- amorphous HfO₂ surface bearing 6.7 OH groups per nm², reaction O-H* + HfCpCl3 → O-Hf(C5H5)Cl2* + HCl (HfCpCl3 = trichloro(cyclopentadienyl)hafnium) at a full inhibitor layer of bis(dimethylamino)dimethylsilane (bound by SiMe2(NMe2)2 + H* → SiC4H12N* + C2H7N; 1.7 per nm²), less one molecule per cell,, simulation cell cross-section 1.19 nm²: rev-vdW-DF2//r2SCAN+rVV10 (remark: not checked against measurements; from a constrained structure, not a true saddle; one patch of a glass that a learned potential made) apparent activation energy relative to the separated reactants -0.56 eV, activation barrier from the adsorbed state 0.41 eV, ΔETS = ETS(with inhibitor) − ETS(without inhibitor), best site on each surface 0.39 eV
- B2 NiAl, Zn substitutional on Ni (ZnNi): RPBE (remark: not checked against measurements) trace of the relaxation volume tensor 5.2 Å³, strain derivative of the formation energy under tensile biaxial strain in the (001) plane -34 meV/%, formation energy change per unit tensile strain under [100] uniaxial stress -10 meV/%
- β-Si3N4(0001) with 6.0 Si-H and 6.0 NH per nm², Mo(CO)6 adsorbed, 1.50 nm² cell: rev-vdW-DF2//r2SCAN+rVV10 (remark: not checked against measurements) energy of molecular adsorption, with negative values meaning bound -0.38 eV
- gas-phase ion-pair formation e⁻ + CH2NH2 → CH2=NH⁺ + H⁻ + e⁻, parent molecule: aminomethyl radical: B2GP-PLYP-D3(BJ)//ωB97X-D3(BJ) (remark: not checked against measurements) thermodynamic energy threshold E_thr at 0 K 10.90 eV
- isolated neutral Na–V atom pair, interaction energy as a fraction of the bare internuclear repulsion, lowest state identified: scalar-relativistic r2SCAN (remark: not checked against measurements) screening function φ(0.45 Å) 0.0945, screening function φ(0.5 Å) 0.0760, screening function φ(0.6 Å) 0.0511
- a-Si₂N₂O surface with 1.7 NH₂ nm⁻², 3.4 OH nm⁻² and 3.4 NH nm⁻², inhibitor layer of butanethiol (bound by BuSH + NH2* → C4H9S* + NH3), in-plane cell area 1.18 nm², areal density of 0.8 molecules/nm²: r2SCAN+rVV10 (remark: one patch of a glass that a learned potential made; the slab has a lower form; this layer may not form) vdW surface coverage fraction 0.30, maximum gap diameter, d_max 6.9 Å, ⟨z_top⟩ of the adsorbed molecules relative to the surface 2.7 Å
- surface-bound CH₃NHCH on silicon-terminated CoSi₂(111): rev-vdW-DF2 net QTAIM charge on the adsorbate -0.92 e, change in work function due to adsorption of one adsorbate per 1.12 nm² -0.94 eV, highest adsorbate normal-mode frequency (harmonic approximation) 3225 cm^-1
- monoclinic ZrO₂ (P2₁/c), Ga substitutional on Zr (GaZr), defect charge of -1: r²SCAN atoms-in-molecules (AIM) charge of one oxygen atom 1.9 Å from the defect's center -1.29 e, mean Bader charge on 2 O atoms at 2.0 Å from the defect centre -1.30 e, mean Bader charge on 2 O atoms at 2.1 Å from the defect centre -1.35 e, atoms-in-molecules (AIM) charge of one oxygen atom 2.2 Å from the defect's center -1.34 e, atoms-in-molecules (AIM) charge of one oxygen atom 2.7 Å from the defect's center -1.31 e, atoms-in-molecules (AIM) charge of one zirconium atom 3.2 Å from the defect's center 2.66 e
- amorphous oxide with a metal composition of In:Ga:Zn = 3:1:2, Zn atom (bonded to 4 O; 3.98 Å from the defect) at interstitial H (charge -1; as H on metal; nearest metals In at 1.7 Å, Zn at 2.4 Å, Zn at 2.4 Å, Zn at 2.5 Å and In at 2.8 Å): LAK on r2SCAN geometries (remark: such values missed their lab check; a learned potential made the glass; usually not the lowest form at this charge) nuclear quadrupole coupling constant C_Q of ⁶⁷Zn -24.5 MHz
- reaction CH₂CHCH₂* → CH₂CH* + CH₂* on Si-terminated PtSi(011) (axes b < a < c): r2SCAN+rVV10//rev-vdW-DF2 (remark: the same calculation in rev-vdW-DF2 missed its lab check) intrinsic activation energy of the surface step, from the adsorbed reactant 2.06 eV
- Zn/GaN(101̄0) (single adatom, bare surface): transition-state theory on rev-vdW-DF2 with r2SCAN+rVV10's prefactor (remark: the same calculation in r2SCAN+rVV10 missed its lab check on barriers) hop frequency per pathway in the easiest direction at 25 °C 130000 s⁻¹, hop frequency per pathway in the easiest direction at 100 °C 5.2e+06 s⁻¹, hop frequency per pathway in the easiest direction at 250 °C 3.6e+08 s⁻¹, hop frequency per pathway in the easiest direction at 400 °C 3.8e+09 s⁻¹
- monoclinic Ga₂O₃, diffusion of interstitial Pd, path: the lowest for long-range travel along one line, charge +2: r²SCAN (remark: a rival form or path lies close; not checked against measurements) activation volume for migration (positive when the barrier increases with pressure) 2.9 Å³, dE_m/dε for in-plane biaxial strain, (001) plane (ε > 0 in tension) -118 meV/%, strain coefficient of the migration energy under uniaxial tension along [100] -60 meV/%
- H diffusion toward the bulk at the tetragonal WSi₂(112) surface with Si termination, adsorbed hydrogen at 9.7 atoms per nm² (8 per cell), only the most loosely bound atom leaving the adlayer, from its most favorable surface site to its most favorable site at most 2.15 Å below the surface: BEEF-vdW on rescaled rev-vdW-DF2 geometries (remark: not checked against measurements) overall barrier height excluding zero-point energy 1.69 eV
- amorphous TiO₂ surface bearing 4.1 OH groups per nm², butanal adsorbed, simulation cell cross-section 1.46 nm²: transition-state theory on optB88-vdW//r2SCAN+rVV10 (remark: not checked against measurements; one patch of a glass that a learned potential made) Arrhenius activation energy of molecular desorption at 250 °C 1.12 eV, common logarithm of k_des in s⁻¹ for the molecularly adsorbed species leaving intact at 150 °C 4.4, common logarithm of k_des in s⁻¹ for the molecularly adsorbed species leaving intact at 250 °C 7.0, common logarithm of k_des in s⁻¹ for the molecularly adsorbed species leaving intact at 350 °C 8.7, common logarithm of k_des in s⁻¹ for the molecularly adsorbed species leaving intact at 450 °C 9.9
- bixbyite In2O3 (Ia-3), interstitial O, charge +1, spin 1/2, about C1 symmetry, nucleus: In with 6 O at 2.13 to 2.25 Å, 4.85 Å from the atom with the most spin: HSE CQ(¹¹⁵In) -76.4 MHz, EFG asymmetry parameter η 0.70, atomic spin population (Voronoi partitioning) 0.000 electrons
- second intermediate in the aqueous cleavage of the Si-C bond of SiF3-CH3 (a cluster model of a low-k organosilicate) by acid hydrolysis with H3O⁺, 3 further explicit waters, etchant at 1 mol/L, associative path; at this point: adduct: B3LYP-D4/C-PCM length of the Si–C bond to the leaving group 1.883 Å
- 180° domain wall on (101̄0) in R3c LiNbO₃, X-oriented 180° domain wall, biaxially strained by +1% transverse to the polar axis: GGA-PBEsol (remark: not checked against measurements) wall energy 157.6 mJ/m², energy barrier for domain-wall motion by one step, per unit area 16.4 mJ/m², ΔP (across the wall) 156.5 μC/cm²
- Si dangling bond bonded to two C atoms and one N atom near the interface between nitrided SiO₂ and 4H-SiC(112̄0), 0.6 Å into the 4H-SiC from interface 2, total charge +1, reaction: Si-H → bare Si + H in a nearby bond: r2SCAN + harmonic transition-state theory (remark: one path at one site in one model; an end point may not be fully relaxed; only H's modes are counted; no tunnelling; the same calculation in HSE06 missed its lab check) kH/kD for the reverse reaction at 125 °C 2.6, kH/kD for the reverse reaction at 400 °C 1.9
- gas-phase dissociation Ir(acac)(C4H6) → Ir(C4H6) + acac, acac: acetylacetonato, ligand: butadiene: ωB97M-V//ωB97X-D3(BJ) (remark: not checked against measurements) bond strength (BDE, 0 K) 5.19 eV
- gas-phase dissociative electron attachment e⁻ + HfCpBr3 → HfBr3⁻ + Cp: ωB97M-V//ωB97X-D3(BJ) (remark: not checked against measurements) thermodynamic energy threshold E_thr at 0 K 3.20 eV
- cubic AuAl₂ intermetallic (Fm3̄m), cubic fluorite phase, [100] tensile loading, zero lateral and shear stresses: r²SCAN (remark: past the first instability in r2SCAN) volume change at 17.5% tensile strain 4.1 %, volume change at 20% tensile strain 5.0 %, volume change at 22.5% tensile strain 6.0 %, volume change at 25% tensile strain 6.9 %, volume change at 27.5% tensile strain 8.0 %, volume change at 30% tensile strain 9.3 %
- the reaction MoF* + H* → Mo* + HF* on Si-terminated Mo5Si3(110): rev-vdW-DF2 (remark: the saddle is only one stage's, and another may be higher; DFT didn't follow the whole path; the saddle is mainly another motion than the bond's breaking) Mo-F bond length in the transition state (breaking bond) 5.33 Å, F–H distance in the transition state, forming bond 0.94 Å, magnitude of the TS imaginary frequency with the slab atoms held fixed 147 cm^-1, net Bader charge on the adsorbate in the activated complex -0.02 e, ZPVE correction to the forward barrier height 0.02 eV
- gas-phase dissociative electron attachment e⁻ + LaCl2(NMe2) → LaCl(NMe2)⁻ + Cl: ωB97M-V//ωB97X-D3(BJ) (remark: not checked against measurements) thermodynamic energy threshold E_thr at 0 K 4.59 eV
- Si(111) surface with each topmost Si atom bonded to one H atom, etch step (*Si)3Si• + PF5(g) → (*Si)3SiF + PF4(g) (the dangling bond taking F from PF5), supercell cross-section 1.15 nm²: transition-state theory on r2SCAN+rVV10 (remark: this method missed its lab check on barriers; semilocal DFT tends to lower or remove radicals' barriers) log10 reaction rate (s⁻¹ per free site, from gas, 1 Torr, 25 °C) -7.9, log10 reaction rate (s⁻¹ per free site, from gas, 1 Torr, 250 °C) -3.4, log10 reaction rate (s⁻¹ per free site, from gas, 1 Torr, 600 °C) -0.7, log10 of the rate constant in s⁻¹ for passage from the adsorbed state through the TS at 25 °C -0.2, log10 of the rate constant in s⁻¹ for passage from the adsorbed state through the TS at 250 °C 5.4